Calculations on Li2Rh [P6/mmm, #191] with isotropic Eliashberg theory in PBEsol yield an isotropic Migdal–Eliashberg critical temperature of 0.0 K. Calculations on TiReTc2 [I4/mmm, #139] with isotropic Eliashberg theory in PBEsol yield an isotropic Migdal–Eliashberg critical temperature of 9.5 K. Calculations on TiW2 [I4/mmm, #139] with isotropic Eliashberg theory in PBEsol yield an isotropic Migdal–Eliashberg critical temperature of 1.7 K. Calculations on SnP3 [R-3m] with isotropic Eliashberg theory in r2SCAN yield an isotropic Migdal–Eliashberg critical temperature of 0.1 K. With isotropic Eliashberg theory in PBEsol, we obtain for Pa3Te [Pm-3m] an isotropic Migdal–Eliashberg critical temperature of 0.0 K. Calculations on LuNb3H8 [Pm-3m] with isotropic Eliashberg theory in PBEsol yield an isotropic Migdal–Eliashberg critical temperature of 0.5 K. Calculations on Y2H5 [P4/mmm] with isotropic Eliashberg theory in PBEsol yield an isotropic Migdal–Eliashberg critical temperature of 0.0 K. With isotropic Eliashberg theory in PBEsol, we obtain for SrSn2 [R-3m, #166] an isotropic Migdal–Eliashberg critical temperature of 0.0 K.